{"formula": "melt-quenched amorphous 78Al2O3·22Y2O3", "xc": "r²SCAN with HSE06's shift", "remark": "a learned potential made the glass", "calculated Tauc gap [eV]": 5.67, "refractive index at 633 nm": 1.729}
{"formula": "melt-quenched amorphous 66.7HfO2·33.3Lu2O3", "xc": "r²SCAN+rVV10", "remark": "a learned potential made the glass", "density [g/cm³]": 9.195, "Young's modulus [GPa]": 132, "mean coordination of the cations": 6.16, "mean bond length [Å]": 2.169, "formation energy [eV/atom]": -3.74}
{"formula": "melt-quenched amorphous As48Sb14Se38", "xc": "r²SCAN with HSE06's shift", "remark": "a learned potential made the glass", "refractive index at 1550 nm": 3.354}
{"formula": "melt-quenched amorphous 51Nb2O5·49Ta2O5", "xc": "r2SCAN", "remark": "a learned potential made the glass", "static dielectric constant": 22.3}
{"formula": "melt-quenched amorphous 50HfO2·27WO3·23BaO", "xc": "r²SCAN with HSE06's shift", "remark": "a learned potential made the glass", "calculated Tauc gap [eV]": 4.50, "refractive index at 633 nm": 1.947}
{"formula": "melt-quenched amorphous Si88H12 (at.%, ρ = 2.099 g/cm³)", "xc": "r²SCAN with HSE06's shift", "remark": "a learned potential made the glass; this method failed a lab check: refractive index", "refractive index at 633 nm": 4.023}
{"formula": "melt-quenched amorphous Ge28Si17Te29Se26", "xc": "r²SCAN with HSE06's shift", "remark": "a learned potential made the glass; this method failed a lab check: Tauc gap, between like materials", "calculated Tauc gap [eV]": 0.891}
{"formula": "melt-quenched amorphous (Ga2O3)0.467(In2O3)0.402(ZnO)0.131", "xc": "r2SCAN", "remark": "a learned potential made the glass", "static dielectric constant": 12.6}
{"formula": "melt-quenched amorphous Ge13.5Si20Se47.2S19.3", "xc": "r²SCAN+D3", "remark": "a learned potential made the glass", "formation energy [eV/atom]": -0.372}
{"formula": "amorphous Ge39Bi38La23 oxide", "xc": "r²SCAN+rVV10", "remark": "a learned potential made the glass", "density [g/cm³]": 6.497, "Young's modulus [GPa]": 56.7, "mean coordination of the cations": 5.29, "mean bond length [Å]": 2.208, "formation energy [eV/atom]": -2.08}
{"formula": "melt-quenched amorphous Ge44As25S31", "xc": "r²SCAN+rVV10", "remark": "a learned potential made the glass", "density [g/cm³]": 4.237, "Young's modulus [GPa]": 44.0, "mean coordination": 3.14, "mean bond length [Å]": 2.404, "formation energy [eV/atom]": -0.0583}
{"formula": "melt-quenched amorphous Ga15Ge30Se55", "xc": "r²SCAN+rVV10", "remark": "a learned potential made the glass", "density [g/cm³]": 4.674, "Young's modulus [GPa]": 28.6, "mean coordination": 3.02, "mean bond length [Å]": 2.482, "formation energy [eV/atom]": -0.306}
{"formula": "amorphous IGTO (Sn:In:Ga = 43:33:24)", "xc": "r²SCAN+rVV10", "remark": "a learned potential made the glass", "density [g/cm³]": 6.440, "Young's modulus [GPa]": 127, "mean coordination of the cations": 5.55, "mean bond length [Å]": 2.066, "formation energy [eV/atom]": -1.82}
{"formula": "melt-quenched amorphous 81ZrO2·12HfO2·7MgO", "xc": "r²SCAN+rVV10", "remark": "a learned potential made the glass", "density [g/cm³]": 5.912, "Young's modulus [GPa]": 140, "mean coordination of the cations": 6.49, "mean bond length [Å]": 2.129, "formation energy [eV/atom]": -3.63}
{"formula": "melt-quenched amorphous 83.7ZrO2·16.3Nb2O5", "xc": "r²SCAN+rVV10", "remark": "a learned potential made the glass", "density [g/cm³]": 5.330, "Young's modulus [GPa]": 124, "mean coordination of the cations": 6.39, "mean bond length [Å]": 2.094, "formation energy [eV/atom]": -3.42}
{"formula": "melt-quenched amorphous 69.5In2O3·18.6ZnO·11.9GeO2", "xc": "r²SCAN with HSE06's shift", "remark": "a learned potential made the glass", "refractive index at 633 nm": 2.141}